| crystal | symmetry | case | theory | remark | result |
|---|---|---|---|---|---|
| ZnO:Mn (P63mc, [Mn] = 2.6×10²¹ cm⁻³, 6.25% of Zn sites) | - | periodic dopants in the neutral charge state, lattice vectors of the r2SCAN-relaxed undoped host, spin-orbit effects omitted | LAK on r2SCAN geometries | not checked against measurements; the valence band edge is ill-defined | calculated mean energy of the lowest majority-spin impurity band in the gap (above the valence band edge) 0.13 eV; calculated bottom of the lowest majority-spin impurity band in the gap (above the valence band edge) 0.05 eV; calculated top of the lowest majority-spin impurity band in the gap (above the valence band edge) 0.19 eV; filling of the lowest majority-spin impurity band in the gap 100 %; share on Mn of the lowest majority-spin impurity band in the gap 69 %; share on Mn's neighbors of the lowest majority-spin impurity band in the gap 17 % |
| IrAl | Pm-3m | I trapped at a vacancy of Al, I next to 8 Ir and 6 Al | r²SCAN | the real crystal is probably full of vacancies, unlike this ideal one | Bader charge of I 0.30 e; Bader volume of I 16.5 Å³ |
| zinc-blende ZnS(110) slab bearing two intact H2S, one SH and one H for every three surface Zn atoms | - | band of the Zn-S stretch of SH bonded to Zn (one mode per cell) at the reacting site before the step S-H* + MoO2Cl2 → S-MoO2Cl* + HCl, cell covering 1.2 square nanometres | r2SCAN+rVV10 | - | mean length of the stretching bonds 2.280 Å; Cartesian force constant between the bond's two atoms (along the bond) 6.3 eV/Å² |
| Pca2₁ Hf0.5Zr0.5O2 with 3.12% La on cation sites and 1.56% F on anion sites | - | fully relaxed, one Zr16Hf15LaO63F SQS, uniform switching through the tetragonal P4_2/nmc structure | r2SCAN+rVV10 | - | mean travel of the anions relative to the cations 0.566 Å; effective charge of an anion over its travel -1.92 e |